Within EAM (force field), B2 TaMo (+3.6% shear, axes [001] and [110]) (remark: without LO-TO splitting) is found to have an ω_max(Γ) of 189 1/cm.
Within SevenNet-0 (machine-learned potential), In₅Ga₃ in C2/m (remark: doubtful; without LO-TO splitting) is found to have an ω_max(Γ) of 109 1/cm.